Task: estimate the r2SCAN+SOC result for the strontium gold silicide SrAuSi2 (space group Cmcm) (remark: doubtful: it includes the strain energy of another functional's geometry).
Answer: enthalpy of formation -0.50 eV/atom

Q: What does MACE-MPA-0 (machine-learned potential) give for intermetallic LiSc2Ni (space group P4/mmm)?
A: The enthalpy of formation is -0.19 eV/atom.